{"formula": "F6GaNa2Tl", "sg": "No. 146", "xc": "r2SCAN meta-GGA", "Ga–F nearest-neighbor distance [Å]": 1.89, "Na–F nearest-neighbor distance [Å]": 2.22, "Tl–F nearest-neighbor distance [Å]": 2.56}
{"formula": "Mg2In2S5", "sg": "P-3m1", "xc": "r²SCAN+rVV10", "In–S nearest-neighbor distance [Å]": 2.37, "Mg–S nearest-neighbor distance [Å]": 2.56}
{"formula": "Sr(AsF6)2", "sg": "Pm-3m", "xc": "r2SCAN meta-GGA", "As–F nearest-neighbor distance [Å]": 1.69, "Sr–F nearest-neighbor distance [Å]": 2.64}
{"formula": "Ca2Pd3Sn4Zn", "sg": "No. 115", "xc": "r2SCAN meta-GGA", "Pd–Sn nearest-neighbor distance [Å]": 2.61, "Zn–Sn nearest-neighbor distance [Å]": 2.69, "Ca–Sn nearest-neighbor distance [Å]": 3.38}
{"formula": "YCu2Al2", "sg": "I4/mmm", "xc": "r2SCAN meta-GGA", "NN Cu–Cu separation [Å]": 2.39, "Cu–Al nearest-neighbor distance [Å]": 2.47, "Y–Cu nearest-neighbor distance [Å]": 3.09}
{"formula": "MnPuO4(OH)2", "sg": "Cm", "xc": "r2SCAN meta-GGA", "O–H nearest-neighbor distance [Å]": 1.01, "Mn–O nearest-neighbor distance [Å]": 1.82, "Pu–O nearest-neighbor distance [Å]": 1.90}
{"formula": "Al2Au5Sn2", "sg": "No. 2", "xc": "r2SCAN meta-GGA", "Au–Al nearest-neighbor distance [Å]": 2.56, "Au–Sn nearest-neighbor distance [Å]": 2.83}
{"formula": "AuBa3In3", "sg": "No. 12", "xc": "r2SCAN meta-GGA", "Au–In nearest-neighbor distance [Å]": 2.90, "NN In–In separation [Å]": 3.15, "Ba–Au nearest-neighbor distance [Å]": 3.37, "Ba–In nearest-neighbor distance [Å]": 3.59}
{"formula": "FeNi6Pt5", "sg": "No. 71", "xc": "r2SCAN meta-GGA", "Ni–Pt nearest-neighbor distance [Å]": 2.54, "Fe–Ni nearest-neighbor distance [Å]": 2.59}
{"formula": "Mg5Y", "sg": "No. 123", "xc": "r2SCAN meta-GGA", "NN Mg–Mg separation [Å]": 3.07, "Y–Mg nearest-neighbor distance [Å]": 3.32}
{"formula": "Ba3MnNpS6", "sg": "No. 167", "xc": "r²SCAN+rVV10", "Mn–S nearest-neighbor distance [Å]": 2.59, "Np–S nearest-neighbor distance [Å]": 2.72, "Ba–S nearest-neighbor distance [Å]": 3.15}
{"formula": "PtTi3Se6", "sg": "R-3", "xc": "r2SCAN meta-GGA", "Ti–Se nearest-neighbor distance [Å]": 2.56, "Pt–Se nearest-neighbor distance [Å]": 2.60}